Computed values

(110) tetragonal Mg$_{4}$MnTe$_{4}$Se surface (space group I-4), terminated by half a plane of Mg over Te, from the bulk band edges by r²SCAN+rVV10 → ionization potential 6.00 eV
BeZnGe2As4 (space group I-4), (001) surface, ending in half a plane of As over BeGe, from the bulk band edges by DFT-r2SCAN → ionization potential 5.27 eV
(100) cubic ordered GaAs$_{0.25}$P$_{0.75}$ surface (space group P-43m), terminated by half a plane of Ga over 2 P, from the bulk band edges by DFT-HSE06 → ionization potential 5.21 eV
Ba2MgO3 (space group C2/c), (001) surface, ending in O over Ba, from the bulk band edges by DFT-HSE06 → ionization potential 5.33 eV
C6H6CuN5 (space group Pmmn), (010) surface, ending in 2 H (out of NH2) over C, H, C, N (out of NH2), CuC2N3, NH2, C, C, H, H, C, C and NH2, from the bulk band edges by r²SCAN+rVV10 → ionization potential 3.39 eV
CaPdP2O7 (space group Imma), (001) surface, ending in half a plane of Pd over 2 O, from the bulk band edges by DFT-r2SCAN → ionization potential 6.19 eV
(102) tetragonal ordered Mg$_{0.25}$Zn$_{0.75}$S surface (space group I-42m), terminated by MgZn$_{3}$S$_{4}$ over MgZn$_{3}$S$_{4}$, from the bulk band edges by DFT-HSE06 → ionization potential 6.90 eV
(130) orthorhombic BaPdS$_{2}$ surface (space group Cmcm), terminated by S over BaS, from the bulk band edges by r²SCAN+rVV10 → ionization potential 4.39 eV